Simulation summary

- Nb5Ru10AlB4 in P4/m, 99Ru Mössbauer spectrum: DFT (r2SCAN) average Mössbauer isomer shift (IS) referenced to ruthenium metal -0.14 mm/s
- Zr2VRu5B2 in P4/mbm, 99Ru Mössbauer spectrum: DFT (r2SCAN) average Mössbauer isomer shift (IS) referenced to ruthenium metal -0.10 mm/s
- ScRu3B4 in Cmcm, 99Ru Mössbauer spectrum: DFT (r2SCAN) average Mössbauer isomer shift (IS) referenced to ruthenium metal -0.15 mm/s
- Zr4Ru7P6 in Im-3m, 99Ru Mössbauer spectrum: DFT (r2SCAN) average Mössbauer isomer shift (IS) referenced to ruthenium metal -0.36 mm/s
- PdRuF5 in P-1, 99Ru Mössbauer spectrum: DFT (r2SCAN) average Mössbauer isomer shift (IS) referenced to ruthenium metal -0.62 mm/s
- TaRuSi in Ima2, 99Ru Mössbauer spectrum: DFT (r2SCAN) average Mössbauer isomer shift (IS) referenced to ruthenium metal -0.22 mm/s
- Nb2Ru2BiAs in Pm, 99Ru Mössbauer spectrum: DFT (r2SCAN) average Mössbauer isomer shift (IS) referenced to ruthenium metal -0.25 mm/s
- V6Ru5Pt in Cmmm, 99Ru Mössbauer spectrum: DFT (r2SCAN) average Mössbauer isomer shift (IS) referenced to ruthenium metal 0.04 mm/s
- Ta2NbRu3 in Pmma, 99Ru Mössbauer spectrum: DFT (r2SCAN) average Mössbauer isomer shift (IS) referenced to ruthenium metal 0.01 mm/s
- NaLaRu2O8 in P1, 99Ru Mössbauer spectrum: DFT (r2SCAN) average Mössbauer isomer shift (IS) referenced to ruthenium metal 0.40 mm/s
- La7Ru2Ga2 in Imm2, 99Ru Mössbauer spectrum: DFT (r2SCAN) average Mössbauer isomer shift (IS) referenced to ruthenium metal 0.22 mm/s
- Ba4LaRu3O12 in Cm, 99Ru Mössbauer spectrum: DFT (r2SCAN) average Mössbauer isomer shift (IS) referenced to ruthenium metal -0.11 mm/s
- Zr2Ru5B2Sb in P4/mbm, 99Ru Mössbauer spectrum: DFT (r2SCAN) average Mössbauer isomer shift (IS) referenced to ruthenium metal -0.32 mm/s
- W2Ru5AlB2 in P4/mbm, 99Ru Mössbauer spectrum: DFT (r2SCAN) average Mössbauer isomer shift (IS) referenced to ruthenium metal -0.18 mm/s
- ZnRu2(NH3)6Br7 in P21/m, 99Ru Mössbauer spectrum: r²SCAN+rVV10 average Mössbauer isomer shift (IS) referenced to ruthenium metal -0.66 mm/s
- Y5TaRu6 in Immm, 99Ru Mössbauer spectrum: DFT (r2SCAN) average Mössbauer isomer shift (IS) referenced to ruthenium metal -0.16 mm/s